Calculated properties

## B82 Ni₂In
DFT-r2SCAN results
per-atom electron population of the occupied Ni(3d) states: 8.9
Ni 3d-band center vs. EF (occupied states): -1.49 eV
per-atom electron population of the occupied In(5s) states: 1.2
In 5s-band center vs. EF (occupied states): -6.35 eV
per-atom electron population of the occupied In(5p) states: 2.5
In 5p-band center vs. EF (occupied states): -3.61 eV

## Y₂IrZn [Amm2, #38]
DFT-r2SCAN results
per-atom electron population of the occupied Y(4d) states: 2.1
Y 4d-band center vs. EF (occupied states): -2.08 eV
per-atom electron population of the occupied Ir(5d) states: 8.2
Ir 5d-band center vs. EF (occupied states): -2.43 eV
per-atom electron population of the occupied Zn(3d) states: 9.9
Zn 3d-band center vs. EF (occupied states): -7.48 eV

## LiLaMg₁₁ [C2/m, #12]
DFT-r2SCAN results
per-atom electron population of the occupied La(5d) states: 3.1
La 5d-band center vs. EF (occupied states): -1.14 eV
per-atom electron population of the occupied La(4f) states: 0.1
La 4f-band center vs. EF (occupied states): -0.84 eV

## C₁₈H₁₆ClN₂OP [P-1, #2]
r2SCAN+rVV10 results
per-atom electron population of the occupied C(2p) states: 2.9
VBM-referenced center of mass of the occupied C 2p partial DOS: -5.39 eV
per-atom electron population of the occupied H(1s) states: 0.7
VBM-referenced center of mass of the occupied H 1s partial DOS: -6.48 eV
per-atom electron population of the occupied P(3p) states: 1.8
VBM-referenced center of mass of the occupied P 3p partial DOS: -6.01 eV

## Sc₂MgZn₈ [Immm, #71]
DFT-r2SCAN results
per-atom electron population of the occupied Sc(3d) states: 2.5
Sc 3d-band center vs. EF (occupied states): -1.94 eV
per-atom electron population of the occupied Zn(3d) states: 10
Zn 3d-band center vs. EF (occupied states): -7.70 eV

## SnNb₂O₆ [R3m, #160]
DFT-r2SCAN results
per-atom electron population of the occupied O(2p) states: 4.8
VBM-referenced center of mass of the occupied O 2p partial DOS: -2.98 eV

## Ba₄Ag₃Au [Pmm2, #25]
DFT-r2SCAN results
per-atom electron population of the occupied Ba(5p) states: 6.0
Ba 5p-band center vs. EF (occupied states): -14.44 eV
per-atom electron population of the occupied Ag(4d) states: 9.9
Ag 4d-band center vs. EF (occupied states): -4.99 eV
per-atom electron population of the occupied Au(5d) states: 9.8
Au 5d-band center vs. EF (occupied states): -4.54 eV

## CdGe(PO₄)₂ [C2/m, #12]
DFT-r2SCAN results
per-atom electron population of the occupied P(3p) states: 1.1
VBM-referenced center of mass of the occupied P 3p partial DOS: -5.58 eV
per-atom electron population of the occupied O(2p) states: 5.1
VBM-referenced center of mass of the occupied O 2p partial DOS: -3.30 eV

## Zr₄SiC₂S [P-6m2, #187]
DFT-r2SCAN results
per-atom electron population of the occupied Zr(4d) states: 2.9
Zr 4d-band center vs. EF (occupied states): -3.19 eV
per-atom electron population of the occupied Si(3p) states: 2.8
Si 3p-band center vs. EF (occupied states): -2.60 eV
per-atom electron population of the occupied C(2p) states: 3.3
C 2p-band center vs. EF (occupied states): -3.39 eV

## C₁₃H₁₂ClNO₃S [P-1, #2]
r2SCAN+rVV10 results
per-atom electron population of the occupied N(2p) states: 3.7
VBM-referenced center of mass of the occupied N 2p partial DOS: -5.60 eV
per-atom electron population of the occupied S(3p) states: 1.5
VBM-referenced center of mass of the occupied S 3p partial DOS: -7.83 eV
per-atom electron population of the occupied Cl(3p) states: 5.1
VBM-referenced center of mass of the occupied Cl 3p partial DOS: -3.47 eV

## PdF2-type CoF₂
r2SCAN+U results
per-atom electron population of the occupied Co(3d) states: 7.1
VBM-referenced center of mass of the occupied Co 3d partial DOS: -2.12 eV
per-atom electron population of the occupied F(2p) states: 5.7
VBM-referenced center of mass of the occupied F 2p partial DOS: -3.98 eV

## La₄Ru₂Sn [Cc, #9]
DFT-r2SCAN results
per-atom electron population of the occupied Sn(5s) states: 1.3
Sn 5s-band center vs. EF (occupied states): -7.20 eV
per-atom electron population of the occupied Sn(5p) states: 2.9
Sn 5p-band center vs. EF (occupied states): -1.89 eV

## CaNi2GeAs [I4mm]
DFT-r2SCAN results
per-atom electron population of the occupied As(4s) states: 1.7
As 4s-band center vs. EF (occupied states): -12.00 eV
per-atom electron population of the occupied As(4p) states: 4.0
As 4p-band center vs. EF (occupied states): -4.20 eV

## LaNpN3 [Imma]
DFT-r2SCAN results
per-atom electron population of the occupied Np(5f) states: 3.8
VBM-referenced center of mass of the occupied Np 5f partial DOS: -1.51 eV
per-atom electron population of the occupied N(2p) states: 3.7
VBM-referenced center of mass of the occupied N 2p partial DOS: -2.38 eV

## HfTiFe₂Co₂Al₂ [P-4m2, #115]
DFT-r2SCAN results
per-atom electron population of the occupied Hf(5d) states: 3.3
VBM-referenced center of mass of the occupied Hf 5d partial DOS: -2.80 eV
per-atom electron population of the occupied Ti(3d) states: 2.9
VBM-referenced center of mass of the occupied Ti 3d partial DOS: -2.18 eV
per-atom electron population of the occupied Fe(3d) states: 7.1
VBM-referenced center of mass of the occupied Fe 3d partial DOS: -1.42 eV

## TlNpTiCl₆ [P-31c, #163]
r2SCAN+U results
per-atom electron population of the occupied Tl(6s) states: 2.0
VBM-referenced center of mass of the occupied Tl 6s partial DOS: -4.95 eV
per-atom electron population of the occupied Tl(6p) states: 0.6
per-atom electron population of the occupied Np(6d) states: 1.6
per-atom electron population of the occupied Np(5f) states: 4.2
VBM-referenced center of mass of the occupied Np 5f partial DOS: -1.11 eV

## TiCrPt₆ [P4/mmm, #123]
DFT-r2SCAN results
per-atom electron population of the occupied Ti(3d) states: 2.7
Ti 3d-band center vs. EF (occupied states): -3.06 eV
per-atom electron population of the occupied Cr(3d) states: 4.9
Cr 3d-band center vs. EF (occupied states): -1.82 eV
per-atom electron population of the occupied Pt(5d) states: 8.9
Pt 5d-band center vs. EF (occupied states): -3.73 eV

## MgPt₃(SO₄)₆ [R3, #146]
DFT-r2SCAN results
per-atom electron population of the occupied Pt(5d) states: 7.9
VBM-referenced center of mass of the occupied Pt 5d partial DOS: -3.73 eV
per-atom electron population of the occupied S(3p) states: 1.2
VBM-referenced center of mass of the occupied S 3p partial DOS: -7.99 eV
per-atom electron population of the occupied O(2p) states: 4.8
VBM-referenced center of mass of the occupied O 2p partial DOS: -4.89 eV

## Au₈InAl₂ [C2/m, #12]
DFT-r2SCAN results
per-atom electron population of the occupied Au(5d) states: 9.7
Au 5d-band center vs. EF (occupied states): -5.06 eV
per-atom electron population of the occupied In(5s) states: 1.4
In 5s-band center vs. EF (occupied states): -5.96 eV
per-atom electron population of the occupied In(5p) states: 2.4
In 5p-band center vs. EF (occupied states): -4.00 eV

## Li4CdAl3 [P-4m2]
DFT-r2SCAN results
per-atom electron population of the occupied Cd(4d) states: 9.9
Cd 4d-band center vs. EF (occupied states): -9.30 eV
per-atom electron population of the occupied Al(3p) states: 2.9
Al 3p-band center vs. EF (occupied states): -2.54 eV

## Hf₂Cr₃Si [R-3m, #166]
DFT-r2SCAN results
per-atom electron population of the occupied Hf(5d) states: 3.1
Hf 5d-band center vs. EF (occupied states): -1.87 eV
per-atom electron population of the occupied Cr(3d) states: 5.2
Cr 3d-band center vs. EF (occupied states): -1.75 eV
per-atom electron population of the occupied Si(3p) states: 3.0
Si 3p-band center vs. EF (occupied states): -3.79 eV

## LiFeHP₂O₇ [P-1, #2]
r2SCAN+U results
per-atom electron population of the occupied O(2p) states: 4.9
VBM-referenced center of mass of the occupied O 2p partial DOS: -4.90 eV

## (NH₄)₂S₂O₅ [Pnma, #62]
r2SCAN+rVV10 results
per-atom electron population of the occupied N(2p) states: 4.2
VBM-referenced center of mass of the occupied N 2p partial DOS: -8.46 eV
per-atom electron population of the occupied H(1s) states: 0.5
VBM-referenced center of mass of the occupied H 1s partial DOS: -8.54 eV
per-atom electron population of the occupied S(3p) states: 2.2
VBM-referenced center of mass of the occupied S 3p partial DOS: -6.18 eV

## Sc₃Cu₂Ga [P-3m1, #164]
DFT-r2SCAN results
per-atom electron population of the occupied Sc(3d) states: 1.9
Sc 3d-band center vs. EF (occupied states): -1.92 eV
per-atom electron population of the occupied Cu(3d) states: 9.7
Cu 3d-band center vs. EF (occupied states): -3.29 eV
per-atom electron population of the occupied Ga(4s) states: 1.3
Ga 4s-band center vs. EF (occupied states): -6.66 eV